First-principles data

formula	experiment	functional	remark	result
BST50(110) [perovskite (100)] grown on strontium bismuth tantalate (100)	-	r2SCAN+rVV10 with HSE06 band edges	-	barrier height for holes going from BaSrTi₂O₆ to SrBi₂Ta₂O₉ 0.0231 eV; barrier height for electrons going from SrBi₂Ta₂O₉ to BaSrTi₂O₆ -0.407 eV
lithium niobite (0001) grown on dicalcium germanide (100)	-	r2SCAN+rVV10 with HSE06 band edges	-	barrier height for holes going from LiNbO₂ to Ca₂Ge -1.58 eV; barrier height for electrons going from Ca₂Ge to LiNbO₂ 0.0835 eV
zinc telluride (110) grown on SrCaSi(100)	-	r2SCAN+rVV10 with HSE06 band edges	-	barrier height for holes going from ZnTe to SrCaSi -0.516 eV; barrier height for electrons going from SrCaSi to ZnTe 0.676 eV
gold(I) bromide (001) grown on gallium arsenide (100), fit 2	-	r2SCAN+rVV10 with HSE06 band edges	-	barrier height for holes going from AuBr to GaAs -1.58 eV; barrier height for electrons going from GaAs to AuBr -0.381 eV
Pnma GeSe(100) on F-43m InSb(110)	-	r2SCAN+rVV10 with HSE06 band edges	-	barrier height for holes going from GeSe to InSb -0.160 eV; barrier height for electrons going from InSb to GeSe 1.08 eV
strontium zinc oxide (100) grown on molybdenum diselenide (0001), fit 2	-	r2SCAN+rVV10 with HSE06 band edges	-	barrier height for holes going from SrZnO₂ to MoSe₂ 0.279 eV; barrier height for electrons going from MoSe₂ to SrZnO₂ 2.73 eV
F-43m InAs(110) on Immm LiC(011)	-	r2SCAN+rVV10 with HSE06 band edges	-	barrier height for holes going from InAs to LiC 2.94 eV; barrier height for electrons going from LiC to InAs -1.41 eV
R-3c Ga2O3(01-12) on Fd-3m Si(110), fit 2	the interface of Si with Ga2O3 (amorphous): valence band offset = 3.5 eV (Si's edge is the higher, amorphous Ga2O3, by PLD, XPS Kraut method), conduction band offset = 0.2 eV (Ga2O3's edge is the higher, amorphous Ga2O3, by PLD, XPS Kraut method)	r2SCAN+rVV10 with HSE06 band edges	-	barrier height for holes going from Ga₂O₃ to Si -3.75 eV; barrier height for electrons going from Si to Ga₂O₃ -0.228 eV
Bi₄O₇(010) grown on NaHoS₂(0001)	-	r2SCAN+rVV10 with HSE06 band edges	4f levels left out	barrier height for holes going from Bi₄O₇ to NaHoS₂ 0.0130 eV; barrier height for electrons going from NaHoS₂ to Bi₄O₇ -1.01 eV
CZTSe(001) grown on bismuth oxyfluoride (001)	-	r2SCAN+rVV10 with HSE06 band edges	-	barrier height for holes going from Cu₂ZnSnSe₄ to BiOF 3.40 eV; barrier height for electrons going from BiOF to Cu₂ZnSnSe₄ -0.0418 eV
magnesium silicide (110) grown on xenon(110), fit 3	-	r2SCAN+rVV10 with HSE06 band edges	-	barrier height for holes going from Mg₂Si to Xe 4.76 eV; barrier height for electrons going from Xe to Mg₂Si -1.67 eV
P63/mmc MoTe2(0001) on F-43m AgI(111)B	-	r2SCAN+rVV10 with HSE06 band edges	-	barrier height for holes going from MoTe₂ to AgI 0.359 eV; barrier height for electrons going from AgI to MoTe₂ -0.708 eV
tin(IV) fluoride (001) grown on SmSF(001), fit 2	-	r2SCAN+rVV10 with HSE06 band edges	4f levels left out	barrier height for holes going from SnF₄ to SmSF -3.48 eV; barrier height for electrons going from SmSF to SnF₄ 0.0207 eV
Bi₂Te₂S(0001) grown on KPrO₂(10-14), fit 2	-	r2SCAN+rVV10 with HSE06 band edges	4f levels left out	barrier height for holes going from Bi₂Te₂S to KPrO₂ 0.503 eV; barrier height for electrons going from KPrO₂ to Bi₂Te₂S -4.29 eV
strontium peroxide (001) grown on Mg₃P₂O₈(011)	-	r2SCAN+rVV10 with HSE06 band edges	-	barrier height for holes going from SrO₂ to Mg₃P₂O₈ 2.26 eV; barrier height for electrons going from Mg₃P₂O₈ to SrO₂ -0.275 eV
beryllium telluride (110) grown on cubic zirconia(110)	-	r2SCAN+rVV10 with HSE06 band edges	-	barrier height for holes going from BeTe to ZrO₂ 2.76 eV; barrier height for electrons going from ZrO₂ to BeTe 0.153 eV